First-principles data

rhombohedral LiN3 (R-3m)
functional: hybrid DFT (HSE06)
calculated band gap: 5.12 eV

(110)-oriented tetragonal Ru2IrSi3 surface (P4/mmm), 6.3 Å thick
functional: HSEsol
calculated band gap: 0.00 eV

WIrRh (P21/m), (010) surface, 6.5 Å film
functional: HISS
calculated band gap: 0.00 eV

tetragonal SrZnCl4 (I4_1/a)
functional: WC
calculated band gap: 4.39 eV

(010)-oriented monoclinic Si3Ge2Sn surface (Cm), H-terminated 8.0 Å slab
functional: hybrid DFT (HSE06)
calculated band gap: 1.66 eV

(111)-oriented cubic Y6Al2O surface (Fm-3m), 5.5 Å thick
functional: hybrid DFT (HSE06)
calculated band gap: 0.00 eV

RuCoNi2 (R-3m), (11-20) surface, 7.6 Å film
functional: hybrid DFT (HSE06)
calculated band gap: 0.00 eV

(10-10)-oriented trigonal AgAl5 surface (P-3m1), 5.0 Å thick
functional: hybrid DFT (HSE06)
calculated band gap: 0.00 eV

RuIn3 (Pnma)
functional: DFT (r2SCAN)
calculated band gap: 0.00 eV

monoclinic Ni2Ge3O8 (C2/m)
functional: HSE03
calculated band gap: 3.78 eV

(0001)-oriented hexagonal ScTi3In3 surface (P6_3/m), 11.7 Å thick
functional: hybrid DFT (HSE06)
calculated band gap: 0.00 eV

(001)-oriented monoclinic YP5 surface (P2_1/m), 10.3 Å thick
functional: hybrid DFT (HSE06)
calculated band gap: 0.00 eV

orthorhombic Ca2Ni2GaC (Immm)
functional: hybrid DFT (HSE06)
calculated band gap: 0.00 eV

Pd2AgCu3, (101) film, about 8 Å thick ({310} on the underlying cubic axes)
functional: HISS
calculated band gap: 0.00 eV

Li2O, film with its surfaces parallel to the (311) planes, approximately 14 Å thick, with Ag on the outermost Li sites
functional: hybrid DFT (HSE06)
calculated band gap: 2.07 eV

(001)-oriented monoclinic ordered PbSe0.75Te0.25 surface (P2_1/m), 10.1 Å thick
functional: hybrid DFT (HSE06)
calculated band gap: 1.49 eV

orthorhombic ordered Sr2Hf0.5Ti0.5O4 (Cmmm)
functional: hybrid DFT (HSE06)
calculated band gap: 4.16 eV

Li2RaSnSe4 (I-42m)
functional: TASK
calculated band gap: 2.79 eV

triclinic ordered PtSe0.5STe0.5 (P1)
functional: r2SCAN+D3(BJ)
calculated band gap: 0.00 eV

(010)-oriented orthorhombic La2OS2 surface (Cmc2_1), 22.9 Å thick
functional: PBEsol+D3
calculated band gap: 1.76 eV

monoclinic ScBi2SbSe6 (Cm)
functional: rVV10
calculated band gap: 0.76 eV

BeZn2S3 (Imm2), (010) surface, 16.5 Å film
functional: hybrid DFT (HSE06)
calculated band gap: 3.96 eV

BaCa2Mg (P4mm), (110) surface, 11.6 Å film
functional: optPBE-vdW
calculated band gap: 0.00 eV

InSbGeTe4 (R3m), sheet, 1 layer
functional: DFT (LDA)
calculated band gap: 0.32 eV